RPBE//r2SCAN+rVV10 predicts that the reaction O-SiMe2(NMe2)* + OH → O-SiMe(NMe2)(CH2)* + H2O (hydrogen abstraction by a radical; following O-H* + SiMe2(NMe2)2 → O-SiMe2(NMe2)* + HNMe2; the grafted Si is bonded to one O of the surface) on SiO₂(101) surface (α-cristobalite) bearing 4.9 OH/nm² as single silanols (1.63 nm² cell) (remark: not checked against measurements; no saddle was found) has an E_a,overall incl. desorption (largest energy increase from any state to a later one) of 0.00 eV. r2SCAN on HSE06 geometries gives the O_C-V_C complex in 4H-CSi (4H polytype, charge -1, spin 1/2, on the hexagonal site of C and the quasi-cubic site of C, about Cs symmetry, nucleus: C with 4 Si at 1.84 to 2.19 Å, 2.19 Å from the atom with the most spin, mean of 2 alike) (remark: in a test radical the isotropic part was over 25% off the all-electron value) a ¹³C isotropic hyperfine parameter a_iso of 70.6 MHz and an anisotropic ¹³C HFC A_aniso (A∥ = A_iso + 2A_aniso) of 4.84 MHz. r2SCAN meta-GGA predicts that an O atom (bonded to 4 Zn; to 3 Zn without the defect; 2.49 Å from the defect) at interstitial H (charge -1; as H on metal; nearest metals Zn at 1.8 Å, In at 1.9 Å, Zn at 2.8 Å, Ga at 3.0 Å and Zn at 3.2 Å) in amorphous In-Ga-Zn-O (In:Ga:Zn = 1:2:1) (remark: not checked against measurements; a learned potential made the glass; usually not the lowest form at this charge; includes a lasting rearrangement of the glass; without the cell's charged background, about 0.2 eV higher per unit of positive charge; with the core hole its sign may differ) has an initial-state chemical shift of the O 1s binding energy from its mean in the defect-free film of -0.86 eV and an O 1s binding energy shift in the initial-state approximation, relative to the same atom without the defect of -0.14 eV. CCSD(T)//ωB97X-D3(BJ) gives the polar dissociation of an isolated Si(SiH₃)F₂ molecule to Si(SiH₃)F⁺ and F⁻ by electron impact (remark: not checked against measurements) a minimum energy thermochemically required for the reaction at 0 K of 10.31 eV. HSE06 hybrid DFT gives Mg on Hf's site next to N on O's site in HfO2 (Pca21) (in its lowest form at each charge) (remark: not checked against measurements) a relaxation volume ΔV_rel of the +3 charge state, Fermi energy at the valence band edge of 7.7 Å3, a relaxation volume in charge state +3 with the Fermi level at the conduction band minimum of 11.9 Å3, a biaxial strain coefficient of the formation energy ((001) plane, tensile strain positive) in charge state +3, Fermi energy at the valence-band maximum of -114 meV/% and a strain derivative of the defect formation energy under uniaxial tension along [100], charge state +3, Fermi level at the VBM of -63 meV/%. r2SCAN+rVV10//rev-vdW-DF2 predicts that Ti(CH3CH(CH2)CH3)F3 adsorbed on Al-terminated γ-TiAl(110) (remark: the same calculation in rev-vdW-DF2 missed its lab check; the slab's lower magnetic state isn't used) has a formation energy relative to Ti(s), CH₄(g), HF(g) and H₂(g) of -4.48 eV. RPBE//rev-vdW-DF2 predicts that the elementary step SiH₃OC(CH₃)(CHC(CH₃)(O))(ads) → acac(ads) + SiH₃(ads) on the Ir(111) surface (acac: acetylacetonate) (remark: the path may rise further; the barrier may be far too high, as the path may not begin at the reactant's lowest pose; it probably has a faster way to split; only an estimate, as no saddle converged; further bonds break past the saddle; the top lies below the separated reactants or products) has a transition-state level on the energy profile, with the gas-phase reactant as zero of 0.11 eV. RPBE//rev-vdW-DF2 gives adsorbed cyclic CH₂CH₂CHCHCH on the CoSi(100) surface exposing both Co and Si (remark: the same calculation in rev-vdW-DF2 missed its lab check) a formation energy relative to CH₄(g) and H₂(g) of 5.48 eV. r2SCAN ΔSCF on r2SCAN+rVV10 geometries gives a Cl atom (bonded to Nb; Cl-Nb 2.26 Å) of intact adsorbed NbCl5 on Si(100)-(2×1):H with H–Si–Si–H dimers (coverage 0.85 per nm²) (remark: not checked against measurements) an initial-state part of the Cl 2p3/2 shift (relative to Cl bonded to Nb in gaseous NbCl5, 2.27 Å from its heavy neighbour) of -0.26 eV. rev-vdW-DF2//r2SCAN+rVV10 gives N-covered NiAl(110) at a coverage of 1.1 N atoms/nm², starting from the clean surface (0.92 nm² cell) (remark: r2SCAN+rVV10 missed its lab check on level shifts) a work function of 4.80 eV and a work function shift with respect to the unmodified surface of -0.09 eV. r2SCAN+rVV10//rev-vdW-DF2 gives the sublimation 1/2 Zn2(C7H12NS2)4(s) → ZnC14H24N2S4(g) (C7H12NS2 has SMILES S=C([S-])N1CCCCCC1) (molecular crystal, space group P21/c, 2 formula units per primitive cell) (remark: the same calculation in rev-vdW-DF2 missed its lab check on differences between like compounds) a sublimation energy excluding zero-point and thermal contributions of 186.1 kJ/mol and an enthalpy of sublimation at 298 K, estimated as the static sublimation energy minus 2RT of 181.1 kJ/mol. ωB97M-V//r2SCAN+rVV10 predicts that the reaction N-H* + Hf(NMe2)4 → N-Hf(NMe2)3* + HNMe2 (Hf(NMe2)4 = tetrakis(dimethylamido)hafnium) at a full inhibitor layer of bis(dimethylamino)dimethylsilane (bound by SiMe2(NMe2)2 + H* → SiC4H12N* + C2H7N; 2.0 per nm²), less one molecule per cell, on β-Si₃N₄(0001) with 6.0 OH/nm² and 6.0 NH/nm² (1.50 nm² cell) (remark: not checked against measurements; other bonds change too; the slab has a lower form) has a reaction energy from the separated reactants to the adsorbed products of -0.18 eV and an energy of the separated products relative to the separated reactants of -0.61 eV. one-shot HSE06 on r2SCAN+rVV10 orbitals and geometries gives a freestanding (1̄11)-oriented monoclinic Hf₀.₅Zr₀.₅O₂ (P21/c) thin film with a thickness of 6 cation layers (Hf and Zr in alternate planes, bare, doped with 2 N for O and 1 O vacancy per 44 Å² cell, dopants in the outermost cation layer) (remark: not checked against measurements) a solution energy with NH₃ consumed and H₂O released of 2.526 eV per N. r2SCAN+rVV10 predicts that Be/Ta co-substituted anatase TiO₂ with 1 Be and 2 Ta on the Ti sublattice per 8 f.u. (lowest arrangement found, stress-free, space group P1) (remark: not checked against measurements) has a min. lattice const. of 3.780 Å, a second-largest lattice parameter of 3.811 Å, a largest of the lattice constants a, b and c of 9.641 Å, a formula unit volume V_fu of 34.72 Å3 and a largest displacement magnitude u_max from ideal positions of 0.83 Å. a collision-limit estimate on CCSD(T)//PBE0-D3(BJ) predicts that the gas-phase reaction ZnMe(dmae) → ZnMe + dmae (dmae: 2-dimethylaminoethoxo) (remark: not checked against measurements) has a maximum possible log10 k∞ at 200 °C, k∞ in s⁻¹ of -29.8, a maximum possible log10 k∞ at 300 °C, k∞ in s⁻¹ of -21.2 and a maximum possible log10 k∞ at 400 °C, k∞ in s⁻¹ of -15.2. r2SCAN+rVV10 predicts that polar orthorhombic (Pca21) HfO2 with Ba on 3.12% of the cation sites and compensating vacancies on 1.56% of the O sites ((001) film at -3% biaxial strain, one quasi-random Hf31BaO63 cell, single domain, axis 1 the long one and 3 along the polarization as counted from fluorite) (remark: not checked against measurements; functionals disagree widely) has an effective piezoelectric coefficient d33,f of a clamped film along the film normal of -1.45 pm/V. a mean-field microkinetic model on r2SCAN+rVV10//rev-vdW-DF2 (worse than guessing on published processes) predicts that thermal ALD of RuSi on Ru/Si-terminated CsCl-type RuSi(110) from Ru(dmbd)(CO)3, then SiHCl3, then H2 (doses: 10 Pa for 2 s then 100 Pa for 10 s then 100 Pa for 10 s, with 5 s purges, dmbd: 2,3-dimethylbutadiene) (remark: this model missed its lab check; growth from the precursor alone may be false; the model has no sink for the precursor's carbon, so any that stays limits growth; some by-products' volatility is assumed; no growth of RuSi, with solid C favoured; that may be false, as this functional puts deposition too far uphill) has a net Ru loading per cycle at T = 200 °C of 0.00 atoms/nm², a net Si loading per cycle at T = 200 °C of 0.00 atoms/nm², a net Ru loading per cycle at T = 300 °C of 0.035 atoms/nm² and a net Si loading per cycle at T = 300 °C of 0.052 atoms/nm². r2SCAN meta-GGA gives O at the coincidence interface of Ir(111) with O-terminated α-quartz SiO2(0001) (one solute atom per 0.83 nm², matched at 13:4 surface cells, rotated by 13.9°, SiO2 strained by -0.4% and -0.4%) (remark: not checked against measurements; an idealized interface, with no sites tried inside the SiO2; the partner has distorted) an energy change on moving the solute from a substitutional site in bulk Ir to the most stable segregation site of -2.93 eV. TASK on r2SCAN geometries gives Ge (Fd-3m) with Sb on 0.781% of the Ge sites (3.4×10²⁰ cm⁻³) (periodic array of neutral dopants, at the undoped r2SCAN lattice, no spin-orbit coupling, conduction band edge taken at L) (remark: not checked against measurements; the sampled k-points may miss some valleys) an E_F − E_C of 0.274 eV. r2SCAN+rVV10 gives H₂ on defective single-layer MoS₂ (unsupported), with 1 in 16 S sites of the top S layer vacant (coverage 0.72 per nm², reacted: split into 2 × H (on Mo), 1 H-H bond opened) (remark: not checked against measurements; other products may be lower) a reactive adsorption energy relative to the gas-phase molecule (negative = exothermic) of -0.27 eV. HSE06//r2SCAN+rVV10 predicts that Si0.5Ge0.5(100)-(2×1), with one H on each dimer atom, after replacing 3.3 H per nm² by F (1.23 nm² cell) (remark: one random arrangement of the alloy; r2SCAN+rVV10 missed its lab check on level shifts) has a vacuum level offset between the modified and unmodified surfaces (modified minus unmodified), referenced to the bulk-like region of the slab of 0.76 eV. RPA@PBEsol//r2SCAN+rVV10 predicts that atomic F adsorbed on bare θ-TaN(0001), ending in Ta (coverage 1.12 per nm²) (remark: not checked against measurements; the surface is metastable, as it has a lower form) has an adsorption energy (negative if bound) of -5.38 eV. DFT (PBEsol) gives a 3-atom Ru cluster on TiN(111), with a full layer of O in the places of the next N (lowest form found, unreacted with the surface) (remark: the same calculation in r2SCAN+rVV10 missed its lab check; rests on an intact structure that is metastable against reacting with the surface; its magnetic state differs between methods; an idealized termination) an E_(N−1) + E_1 − E_N (adsorbed clusters and isolated adatom) of 0.79 eV. HSE06 on r2SCAN geometries predicts that an O atom (bonded to 2 In and 1 Ga; 3.06 Å from the defect) at an O vacancy holding one H (charge -1; as H on metal; the missing O was bonded to 2 In, 1 Ga and 1 Zn; nearest metals In at 1.9 Å, Ga at 1.9 Å, Zn at 2.0 Å, In at 2.7 Å and Ga at 3.6 Å) in InGaZnO₄ (amorphous, quench rate = 270 K/ps) (remark: such values missed their lab check; a learned potential made the glass; it may ionize in a larger cell; metals trap two of the electrons, and in HSE06 such forms are almost never as stable as charge +1) has a nuclear quadrupole coupling constant C_Q of ¹⁷O of 6.02 MHz. transition-state theory on r2SCAN+rVV10 (no better than guessing on published processes) gives the initial uptake of SiH3Cl with no inhibitor on Si(100)-(2×1):H with one H per dimer atom versus amorphous SiO₂ with 4.1 OH nm⁻² (precursor at 10 Pa) (remark: this method missed its lab check on sticking probabilities; first steps on ideal surfaces, not a film's selectivity; one patch of a glass that a learned potential made; the slab has a lower form; this approach missed its lab check on selectivity) a log10 relative uptake rate (H-terminated Si vs. SiO₂, 400 °C) of -7.0, a log10 relative uptake rate (H-terminated Si vs. SiO₂, 500 °C) of -5.9 and a log10 relative uptake rate (H-terminated Si vs. SiO₂, 600 °C) of -5.0. PBEsol on r2SCAN geometries gives barium interstitial in hydrogenated SiCN glass, 39 at.% hydrogen (charge 0, mean over cells) (remark: not checked against measurements; the glass is a bond-switching model) an E_m (10 Å, from lowest-energy site) of 2.32 eV. HSE06 hybrid DFT predicts that self-trapped holes (peroxide, charge state +2) in amorphous In-Zn-O (In:Zn = 1:1) (on atoms within a few Å of an O site at the top of the valence band, originally bonded to Zn at 1.90 Å, Zn at 1.92 Å, In at 2.13 Å) (remark: a learned potential made the glass; not checked against measurements, and a related check on crystals missed; a single hole may be bound too weakly; one site in one model; includes a lasting rearrangement of the glass) has a correlation energy U of -0.84 eV. HSE06 hybrid DFT predicts that the N_O-V_O complex in monoclinic O₂Zr (charge 0, spin 1/2, on the O site with 4 Zr at a mean 2.21 Å and the O site with 3 Zr at a mean 2.09 Å, about C1 symmetry, nucleus: O with 4 Zr at 2.17 to 2.29 Å, 6.12 Å from the atom with the most spin) has a ¹⁷O principal hyperfine coupling constant (smallest in magnitude) of -7.93 MHz, a principal component of A(¹⁷O) with the second-largest magnitude of -7.94 MHz, a ¹⁷O A-tensor eigenvalue of largest magnitude of -10.8 MHz and a core correction A_1c to the ¹⁷O Fermi-contact hyperfine coupling of 0.56 MHz. harmonic transition-state theory on rev-vdW-DF2 predicts that the loss of one H atom from adsorbed CH₂C(C)CH to the Ru(0001) surface, leaving CH₂C(C)C* and H* (remark: this method missed its lab check on barriers) has a log10 of the forward rate coefficient in s⁻¹ at 200 °C of 6.7, a log10 of the forward rate coefficient in s⁻¹ at 300 °C of 7.8, a log10 of the forward rate coefficient in s⁻¹ at 400 °C of 8.6 and a lg(k_rev/s⁻¹) at 300 °C, site-normalised, unit coverages of 8.5. optB88-vdW//rev-vdW-DF2 gives the reaction CH3C(O)2CHC(CH3)O* → acac* + O* on Mo(110) (acac: acetylacetonate) (remark: the same calculation in rev-vdW-DF2 missed its lab check) an E_a from the adsorbed reactant of 0.02 eV. DFT-LDA predicts that planar-constrained hexagonal h-AlN with 16.7% of the cations replaced by Lu (clamped to the wurtzite phase's (0001) plane at -1% biaxial strain, one quasi-random Al40Lu8N48 cell) (remark: not checked against measurements) has an energy referenced to the wurtzite film of 422.9 meV per formula unit. r2SCAN meta-GGA gives the Hᵢ defect in rutile GeO₂ (charge +1, Cs symmetry, local vibrational mode: the 2nd highest of 4, a bend or wag of H across its bond to O) a change in harmonic wavenumber upon deuteration at the defect's H site of -347.2 1/cm, a ratio of harmonic wavenumbers before and after replacing the H atom in the defect with deuterium of 1.376 and a ¹⁶O → ¹⁸O isotope shift of the harmonic frequency for an O atom 0.99 Å from the defect H atom of -1.5 1/cm.